formula & space group & case & functional & remark & result \\
\hline
Al$_3$Fe$_8$ & R-3m & - & PBEsol & - & near-Fermi-level density of states (DOS, window half-width ≈ 0.4 eV) 0.836 states/eV per atom; spin polarisation in the vicinity of the Fermi level -17.66 %; VRH shear modulus G 83.35 GPa; Hill-averaged Young's modulus 215.9 GPa; single-crystal elastic constant C11 334.6 GPa; single-crystal elastic constant C12 113.8 GPa \\
V3C & Pnma & - & HISS & - & near-Fermi-level density of states (DOS, window half-width ≈ 0.4 eV) 0.504 states/eV per atom \\
Ni$_6$CoHf$_2$ & - & thin film exposing the (001) face, slab thickness of about 12 Å, surface indexed in the ordered cell & PBEsol & - & total magnetic moment per atom 0.15 μ_B/atom \\
Au$_2$Pd$_8$Te & C2/m & - & PBEsol & - & calculated electronic band gap 0.00 eV \\
Rb$_2$TeO$_2$F$_4$ & C2/m & - & HSE06 & - & minimum interatomic distance 1.796 angstrom \\
Pd$_7$Rh$_2$ & P-31m & - & r2SCAN+SOC & - & near-Fermi-level density of states (DOS, window half-width ≈ 0.4 eV) 1.678 states/eV per atom \\
RhCo4Pt3 & C2/m & (010) surface, 4.0 Å film & WC & - & near-Fermi-level density of states (DOS, window half-width ≈ 0.2 eV) 1.546 states/eV per atom; spin polarisation in the vicinity of the Fermi level -54.22 %; highest spin moment of any atom 2.107 μ_B \\
Ba$_2$SeH$_2$ (10-11) surface & P-3m1 & 13.9 Å thick layer & LDA & - & IP 3.22 eV \\
Ir$_{11}$TaNb$_4$ & P4/mmm & pair arrangement: intermediate & HSE06 & - & near-Fermi-level density of states (DOS, window half-width ≈ 0.4 eV) 0.376 states/eV per atom \\
WGe$_2$ (tungsten digermanide) & I4/mmm & (101) slab, 12.3 Å thick layer & TASK & - & near-Fermi-level density of states (DOS, window half-width ≈ 0.2 eV) 0.360 states/eV per atom \\
Au4Cu2Zn3 & C2/m & - & PBEsol & - & Θ$_D$ (elastic) 202.3 K \\
Ta4Mo5 & Fmmm & - & r²SCAN & - & D$_{calc}$ 13.37 g/cc; mean nearest-neighbor separation 2.732 angstrom; unit-cell parameter a 4.553 angstrom; b lattice parameter 9.685 angstrom; lattice parameter c 13.56 angstrom; mean Ta–neighbor distance (14 nearest neighbors) 2.978 angstrom \\
pyrite-type magnesium peroxide (110) surface & - & 6.8 Å thick layer & HISS & - & electron affinity 1.81 eV \\
AlIr$_2$Ta$_2$Sb & Fdd2 & neutral Sb self-interstitial, 24-atom supercell, elemental reference states & r²SCAN & - & formation energy 3.76 eV \\
SnVS$_4$ & Pmn2$_1$ & two-dimensional crystal, 1-layer & BEEF-vdW & doubtful: it includes the strain energy of another functional's geometry & ΔH$_f$ -0.51 eV per atom \\
TiWB2 & Pmc21 & - & PBEsol & - & Θ$_D$ (elastic) 725.5 K \\
AlInCu$_2$S$_2$Se$_2$ & P1 & Ti atom occupying an In lattice site, sublattice concentration 1/4 & r²SCAN & - & ΔE$_{sub}$ -1.07 eV \\
SnBe$_3$Ru$_8$Cr$_4$ & Pm-3m & - & LDA & - & v$_t$ (polycrystal) 3.323 km s⁻¹; Θ$_D$ (elastic) 483.3 K \\
Pb$_2$AgClBr$_4$ (100) surface & C2/m & 5.9 Å thick layer & PBEsol+D3(BJ) & - & IP 5.81 eV \\
Al$_{12}$Mo & Im-3 & W atom occupying a Mo lattice site, sublattice concentration 1/4 & PBEsol & doubtful & near-Fermi-level density of states (DOS, window half-width ≈ 0.4 eV) 0.321 states/eV per atom \\
Pt$_5$Rh$_2$ (001) surface & C2/m & 12.2 Å thick layer & r²SCAN & - & work function Φ 5.31 eV \\
CoRhMnGe & F-43m & - & HSE06 & - & near-Fermi-level density of states (DOS, window half-width ≈ 0.4 eV) 0.292 states/eV per atom; spin polarisation in the vicinity of the Fermi level 21.29 %; VRH shear modulus G 75.01 GPa; Hill-averaged Young's modulus 194.2 GPa; single-crystal elastic constant C11 222.5 GPa; single-crystal elastic constant C12 125.0 GPa \\
pyrite-type palladium pernitride & Pa-3 & As atom occupying a Pd lattice site, dopant: As, 12.5% & LDA & doubtful: a missing or small moment may come from starting with too little spin, or none & calculated E$_{gap}$ (HOMO-LUMO) 0.000 eV \\
NaHCl$_2$ & C2/m & - & HSE06 & - & unit-cell parameter a 7.444 angstrom; b lattice parameter 4.299 angstrom; lattice parameter c 6.392 angstrom; D$_{calc}$ 1.672 g/cc; mean nearest-neighbor separation 1.873 angstrom; mean Na–neighbor distance (6 nearest neighbors) 2.847 angstrom \\